KBa2V2F11 in C2/m by r2SCAN+U → magnitude of e²qQ/h at the Ba site 14.0 MHz, position of the highest-frequency peak in the barium NQR spectrum 7.05 MHz, zz component of the V electric-field-gradient tensor in its principal axis system -10.2 ×10²¹ V/m², asymmetry parameter of the electric field gradient at V 0.01, magnitude of e²qQ/h at the V site 12.8 MHz, position of the highest-frequency peak in the vanadium NQR spectrum 2.74 MHz
SrCaLa2Co in P4/mmm by DFT (r2SCAN) → magnitude of e²qQ/h at the Ca site 5.50 MHz, position of the highest-frequency peak in the calcium NQR spectrum 1.18 MHz, zz component of the La electric-field-gradient tensor in its principal axis system -3.70 ×10²¹ V/m², asymmetry parameter of the electric field gradient at La 0.06, magnitude of e²qQ/h at the La site 18.4 MHz, position of the highest-frequency peak in the lanthanum NQR spectrum 3.95 MHz
Cs3As2Br6Cl3 in P-3m1 by r2SCAN+rVV10 → magnitude of e²qQ/h at the Br site 312 MHz, position of the highest-frequency peak in the bromine NQR spectrum 156 MHz, zz component of the Cl electric-field-gradient tensor in its principal axis system 14.1 ×10²¹ V/m², asymmetry parameter of the electric field gradient at Cl 0.01, magnitude of e²qQ/h at the Cl site 27.8 MHz, position of the highest-frequency peak in the chlorine NQR spectrum 13.9 MHz
Ca2Ni4CuGe3 in P-4m2 by DFT (r2SCAN) → magnitude of e²qQ/h at the Cu site 7.94 MHz, position of the highest-frequency peak in the copper NQR spectrum 3.97 MHz
HfTiPt2 in Amm2 by DFT (r2SCAN) → magnitude of e²qQ/h at the Ti site 5.79 MHz, position of the highest-frequency peak in the titanium NQR spectrum 1.12 MHz
K2ScCrS4 in P2/m by DFT (r2SCAN) → magnitude of e²qQ/h at the Cr site 2.53 MHz, position of the highest-frequency peak in the chromium NQR spectrum 1.29 MHz
LaRh(BO3)2 in R-3 by DFT (r2SCAN) → magnitude of e²qQ/h at the O site 4.74 MHz, position of the highest-frequency peak in the oxygen NQR spectrum 1.28 MHz
Rb2KCdBr5 in I4/mcm by r2SCAN+rVV10 → magnitude of e²qQ/h at the K site 0.350 MHz, position of the highest-frequency peak in the potassium NQR spectrum 0.175 MHz, zz component of the Cd electric-field-gradient tensor in its principal axis system -2.53 ×10²¹ V/m², asymmetry parameter of the electric field gradient at Cd 0.00